When S trapped at a vacancy in Cu [Fm-3m] (vacancies in equilibrium, under 1 bar of S2, if no compound forms) is calculated with r2SCAN meta-GGA (remark: not checked against measurements), the log10 of the solubility in S atoms per host atom (100 °C) is -4.9, the log10 of the solubility in S atoms per host atom (400 °C) is -4.4 and the log10 of the solubility in S atoms per host atom (800 °C) is -4.0. We ran r2SCAN meta-GGA on an interstitial sulfur atom in AlRu [#221] (in equilibrium with H2S and H2 at 1 bar each, compound phases excluded) (remark: not checked against measurements) and found that its log10 of the solubility in S atoms per host atom (100 °C) is -43.2, its log10 of the solubility in S atoms per host atom (400 °C) is -25.2 and its log10 of the solubility in S atoms per host atom (800 °C) is -16.7. We ran r2SCAN meta-GGA on interstitial S in NiAl [Pm-3m] (under 1 bar each of H2S and H2, if no compound forms) (remark: not checked against measurements) and found that its log10 of the solubility in S atoms per host atom (100 °C) is -61.6, its log10 of the solubility in S atoms per host atom (400 °C) is -34.9 and its log10 of the solubility in S atoms per host atom (800 °C) is -22.4. We ran PBEsol on rescaled r2SCAN geometries on vacancy-trapped sulfur in Mo [#229] (equilibrated vacancies, P_S2 = 1 bar, provided no compound phase forms) (remark: not checked against measurements) and found that its log10 of the solubility in S atoms per host atom (100 °C) is -4.1, its log10 of the solubility in S atoms per host atom (400 °C) is -3.7 and its log10 of the solubility in S atoms per host atom (800 °C) is -3.4.